Compound  Symmetry  Case  Functional  Remark  Result
α-quartz SiO2  P3221  B on Si's site next to Ge on Si's site, net spin 2 μB at charge +1 and 1 μB at charge 0, in a metastable form at charge 0  r²SCAN  one charge would lose its carrier to a band; such values missed their lab check  effective phonon energy (charge +1, along the +1/0 configuration coordinate) 17 meV; relaxation energy (charge 0, from the geometry of charge +1) 0.64 eV; Huang Rhys factor (charge 0, from the geometry of charge +1) 15; effective phonon energy (charge 0, along the +1/0 configuration coordinate) 26 meV; emission width at 0 K (electron capture at charge +1) 0.53 eV
corundum (Al2O3)  -  oxygen vacancy paired with nitrogen incorporated on the oxygen sublattice, spin-polarized, total moment 0 μB at charge state +3 and 1 μB at charge state +2, not the lowest-energy structure but a metastable one at charge state +3  r²SCAN  one vibration describes it poorly; one charge would lose its carrier to a band; such values missed their lab check  effective phonon energy (charge +3, along the +3/+2 configuration coordinate) 56 meV; Huang Rhys factor (charge +2, from the geometry of charge +3) 88; effective phonon energy (charge +2, along the +3/+2 configuration coordinate) 48 meV
InGaZnO4  P2/m  zinc vacancy paired with magnesium incorporated on the zinc sublattice, cation-ordered structure, total magnetic moment 1 μB for q = +1 and 0 μB for q = 0  r²SCAN  one charge is never the lowest (negative U); the spin is unsure; such values missed their lab check  effective phonon energy (charge +1, along the +1/0 configuration coordinate) 24 meV; relaxation energy (charge 0, from the geometry of charge +1) 1.30 eV; Huang Rhys factor (charge 0, from the geometry of charge +1) 42; effective phonon energy (charge 0, along the +1/0 configuration coordinate) 27 meV
cubic In2O3  -  yttrium incorporated on the indium sublattice, 6-fold O-coordinated In site, mean distance 2.19 Å, total magnetic moment 1 μB for q = +1 and 0 μB for q = 0  DD-r2SCAN  such values missed their lab check  effective phonon energy (charge +1, along the +1/0 configuration coordinate) 26 meV; relaxation energy (charge 0, from the geometry of charge +1) 1.35 eV; Huang Rhys factor (charge 0, from the geometry of charge +1) 37; effective phonon energy (charge 0, along the +1/0 configuration coordinate) 33 meV; emission width at 0 K (electron capture at charge +1) 0.53 eV
zinc-blende GaAs  F-43m  S on As's site next to a vacancy of Ga, net spin 2 μB at charge 0 and 1 μB at charge -1  HSE06  the spin is unsure; such values missed their lab check  effective phonon energy (charge 0, along the 0/-1 configuration coordinate) 11 meV; relaxation energy (charge -1, from the geometry of charge 0) 0.17 eV; Huang Rhys factor (charge -1, from the geometry of charge 0) 13; effective phonon energy (charge -1, along the 0/-1 configuration coordinate) 12 meV; emission width at 0 K (electron capture at charge 0) 0.11 eV
rutile TiO2  P4_2/mnm  aluminum incorporated on the titanium sublattice, spin-polarized, total moment 1 μB at charge state 0 and 0 μB at charge state -1  HSE06  depends on the cell's size; such values missed their lab check  effective phonon energy (charge 0, along the 0/-1 configuration coordinate) 26 meV; relaxation energy (charge -1, from the geometry of charge 0) 1.47 eV; Huang Rhys factor (charge -1, from the geometry of charge 0) 45; effective phonon energy (charge -1, along the 0/-1 configuration coordinate) 29 meV; emission width at 0 K (electron capture at charge 0) 0.53 eV
HfZrO4  Pc  Y on Zr's site next to a vacancy of O, on the O site with 1 Hf + 2 Zr neighbours at a mean 2.11 Å, net spin 1 μB at charge +2 and 0 μB at charge +1  r²SCAN  one charge would lose its carrier to a band; such values missed their lab check  effective phonon energy (charge +2, along the +2/+1 configuration coordinate) 23 meV; relaxation energy (charge +1, from the geometry of charge +2) 1.06 eV; Huang Rhys factor (charge +1, from the geometry of charge +2) 29; effective phonon energy (charge +1, along the +2/+1 configuration coordinate) 30 meV; emission width at 0 K (electron capture at charge +2) 0.55 eV
m-HfO2  -  tantalum incorporated on the hafnium sublattice paired with nitrogen incorporated on the oxygen sublattice, O sublattice position coordinated by 3 Hf atoms, mean separation 2.08 Å, total spin magnetization 1 μB (charge state +3), 0 μB (charge state +2), metastable state of the +3 defect  r²SCAN  one charge is never the lowest (negative U); the pair isn't bound at some charges; such values missed their lab check  effective phonon energy (charge +3, along the +3/+2 configuration coordinate) 33 meV; relaxation energy (charge +2, from the geometry of charge +3) 1.22 eV; Huang Rhys factor (charge +2, from the geometry of charge +3) 31; effective phonon energy (charge +2, along the +3/+2 configuration coordinate) 34 meV; emission width at 0 K (electron capture at charge +3) 0.55 eV